DFT (PBEsol) gives PdAuAg (space group C2) (remark: without LO-TO splitting) a top zone-centre optical mode of 195 1/cm.
MACE-MPA-0 (machine-learned potential) predicts that Sr2CuO2ClBr (space group I4mm) (remark: without LO-TO splitting) has a top zone-centre optical mode of 479 1/cm.
PET-OMat-S (machine-learned potential) predicts that orthorhombic SrZnGa2Sn (space group Imm2) (remark: without LO-TO splitting) has a top zone-centre optical mode of 203 1/cm.
PET-OMAD-S (machine-learned potential) gives tetragonal Ta5Pd (space group P4/mmm) (remark: without LO-TO splitting) a top zone-centre optical mode of 173 1/cm.
EAM (force field) predicts that TiTaCo2 (space group P4/mmm) (remark: without LO-TO splitting) has a top zone-centre optical mode of 290 1/cm.
MACE-MPA-0 (machine-learned potential) gives monoclinic Ca2MnBiO6 (space group C2/m) (remark: not the ground state; without LO-TO splitting) a top zone-centre optical mode of 652 1/cm.
SevenNet-l3i5 (machine-learned potential) gives monoclinic ZrTiMo2C4 (space group C2/m) (remark: without LO-TO splitting) a top zone-centre optical mode of 720 1/cm.
PET-OMat-S (machine-learned potential) predicts that monoclinic In3Ga2As4Sb (space group Cm) (remark: without LO-TO splitting) has a top zone-centre optical mode of 235 1/cm.